Simulation summary

Crystal & System & Method & Remark & Mean F-Si ICOHP (added F bonded to 1 Si) [eV] & Mean F-Si bond order ICOBI (added F bonded to 1 Si) \\
\hline
restructured a-Si$_3$N$_4$ with NH$_2$ and NH groups after substituting F for 2.6 NH$_2$ groups per nm² & 1.16 nm² surface cell & r2SCAN+rVV10 & from a provisional projection; one patch of a glass that a learned potential made & -8.62 & 0.64 \\
initially bare NiSi(010), in the setting Pnma, whose b is the shortest axis, after adsorbing 7.1 F per nm² & 1.13 nm² cell & r2SCAN+rVV10 & a rebuilt layer, which a real surface needn't reach; from a provisional projection; the starting surface has a lower form & -8.07 & 0.63 \\
Si(100)-(2×1), with one H on each dimer atom, after replacing 3.4 H per nm² by F & 1.18 nm² cell & r2SCAN+rVV10 & from a provisional projection & -8.02 & 0.65 \\